Relaxed structures from a DFT study of Mo(PhEt) adsorbed on Mo(110) precovered with 8.0 O per nm²

They can include metastable forms and reference structures, such as a clean host or a free molecule. Learned potentials proposed many of the starting structures, and made any amorphous part.

A slab (C8H10Mo65O9), relaxed in rev-vdW-DF2 with the first 32 atoms held:
92
Lattice="10.9074 0 0 -3.6358 10.2836 0 0 0 25" pbc="T T F"
Mo 0 0 6
Mo 2.727 0 6
Mo 5.454 0 6
Mo 8.181 0 6
Mo -0.909 2.571 6
Mo 1.818 2.571 6
Mo 4.545 2.571 6
Mo 7.272 2.571 6
Mo -1.818 5.142 6
Mo 0.909 5.142 6
Mo 3.636 5.142 6
Mo 6.363 5.142 6
Mo -2.727 7.713 6
Mo 0 7.713 6
Mo 2.727 7.713 6
Mo 5.454 7.713 6
Mo 0.909 1.285 8.226
Mo 3.636 1.285 8.226
Mo 6.363 1.285 8.226
Mo 9.089 1.285 8.226
Mo 0 3.856 8.226
Mo 2.727 3.856 8.226
Mo 5.454 3.856 8.226
Mo 8.181 3.856 8.226
Mo -0.909 6.427 8.226
Mo 1.818 6.427 8.226
Mo 4.545 6.427 8.226
Mo 7.272 6.427 8.226
Mo -1.818 8.998 8.226
Mo 0.909 8.998 8.226
Mo 3.636 8.998 8.226
Mo 6.363 8.998 8.226
Mo 4.558 2.546 10.446
Mo 7.27 2.566 10.445
Mo 0.922 5.13 10.45
Mo 6.36 5.137 10.441
Mo -2.693 7.724 10.428
Mo 5.475 7.697 10.435
Mo 4.552 10.266 10.429
Mo 0.007 0 10.479
Mo -0.902 2.565 10.485
Mo 1.831 2.564 10.491
Mo 3.662 5.116 10.457
Mo -1.813 5.15 10.469
Mo 0.03 7.683 10.505
Mo 2.75 7.697 10.461
Mo -0.876 10.27 10.484
Mo 1.855 10.263 10.496
Mo 6.452 1.125 12.64
Mo 8.216 3.886 12.633
Mo 7.313 6.552 12.639
Mo 6.412 9.107 12.636
Mo 0.987 1.238 12.744
Mo 3.712 1.19 12.714
Mo 9.072 1.352 12.684
Mo 0.017 3.814 12.684
Mo 2.722 3.77 12.663
Mo 5.514 3.763 12.736
Mo -0.771 6.341 12.742
Mo 1.929 6.329 12.713
Mo 4.634 6.348 12.733
Mo 3.774 8.829 12.703
Mo -1.708 8.98 12.696
Mo 1.014 8.876 12.775
O 2.292 0.312 13.927
O 5.087 0.293 13.89
O 10.372 0.411 13.891
O 1.313 2.934 13.915
O 4.062 2.858 13.87
O 9.483 2.964 13.881
O -0.465 7.988 13.912
O 7.703 8.178 13.852
O 8.454 5.464 14.03
Mo 6.503 5.194 14.52
C 3.201 5.732 14.754
C 2.161 7.951 14.849
C 4.539 6.337 14.913
C 4.624 7.806 14.875
C 1.998 6.513 14.958
C 3.444 8.605 14.953
H 3.141 4.686 15.079
H 5.573 8.251 15.188
H 1.312 8.54 15.21
H 3.497 9.614 15.366
H 0.758 4.875 15.599
H -0.024 6.47 15.698
H 5.115 5.824 15.789
C 0.923 5.933 15.859
C 1.329 6.043 17.337
H 2.258 5.485 17.535
H 1.492 7.092 17.628
H 0.544 5.628 17.985
